When trigonal HfVNbS₆ (P3m1, trigonal) (using the HfZrNbS₆ cell parameters) is calculated with PBE+D3(BJ), the average DOS within approximately ±0.2 eV of the Fermi level is 0.466 states/eV per atom, the spin polarisation near the Fermi level is 44.07 % and the largest single-site spin moment (m_max) is 1.181 μ_B.
We ran PBE on trigonal ZrAlN (P31m, trigonal) and found that its volume is 13.7 Å^3/atom.
When a nanosheet of BiSbTe₃ (ε_biax = -1.5% in plane) is calculated with r2SCAN+D4, the total energy per atom referenced to zero strain is 3.906 meV/atom and the average in-plane stress (tensile positive) is -1.284 N/m.
We ran MACE-MPA-0 (machine-learned potential) on orthorhombic SrCaZr₂O₆ (Pmm2, orthorhombic) (remark: without LO-TO splitting) and found that its top zone-centre optical mode is 752 cm⁻¹.
When rhombohedral Ba₄VO₆ (R-3c, rhombohedral) is calculated with PBE+U, the E_f is -2.88 eV atom⁻¹.
We ran SevenNet-l3i5 (machine-learned potential) on Pd2NiSi6 (Immm) and found that its lowest optical phonon frequency at Γ (imaginary shown as negative) is 65.59 cm⁻¹.
We ran PET-OMat-S (machine-learned potential) on wurtzite AlP (+2% axial strain in the [11-20] direction) and found that its volume is 21.1 Å^3/atom.
When trirutile CoSb₂O₆ is calculated with PBE+U, the net magnetic moment μ is 0.33 Bohr magnetons per atom.
We ran PET-OMAD-S+D3(BJ) (machine-learned potential) on cubic InGaSb₂ (F-43m, cubic) and found that its GH is 23.14 GPa, its aggregate Young's modulus Y (VRH) is 60.07 GPa, its highest phonon frequency at q = 0 for the cell used in the calculation is 208.1 cm⁻¹, its ΔE relative to the P-4m2 configuration is 6.916 meV/atom, its Poisson's ratio (Hill) is 0.298 and its empirically estimated Vickers hardness is 3.495 GPa.
When InGa4P5 (R3m) (at 0.5 GPa) is calculated with PBE, the theoretical minimum direct energy gap is 0.899 eV.
We ran PET-OMAD-S (machine-learned potential) on rhombohedral W₄Mo (R-3m, rhombohedral) and found that its volume is 15.6 Å^3/atom.
We ran PET-OMAD-S (machine-learned potential) on orthorhombic VWN₂ (Imm2, orthorhombic) ((010) in-plane biaxial strain of -2%) and found that its total energy per atom referenced to zero strain is 14.54 meV/atom and its mean biaxial stress (tension positive) is -13.12 GPa.
When InGa2AlP4 (Pm) (+2% uniaxial strain along [001]) is calculated with LDA, the harmonic mean of the directional hole effective masses is 0.230 m0.
When hexagonal TiAl (P-6m2, hexagonal) ((11-20) in-plane biaxial strain of -0.8%) is calculated with r2SCAN (remark: without LO-TO splitting), the top zone-centre optical mode is 361 cm⁻¹.
When rhombohedral Al₅PAsSb₃ (R3m, rhombohedral) is calculated with r2SCAN, the theoretical minimum direct energy gap is 0.740 eV.
When monoclinic Sc₂InGaAl₂N₆ (C2, monoclinic) (C2 configuration, 43% heteroatomic pairs) is calculated with PBEsol, the volume is 10.3 Å^3/atom.